DFT results

hybrid DFT (HSE06) run on chalcopyrite AIS finished: calculated widest band gap in the vicinity of the Fermi level = 1.497 eV, calculated E_gap (HOMO-LUMO) = 1.497 eV [lab value: band gap = 1.87 eV (chalcopyrite, 300 K)]
SCAN+rVV10 run on Sr2ZnNBi (010) surface (P21/m, No. 11), 8.4 Å thick film finished: ionization energy = 3.7 eV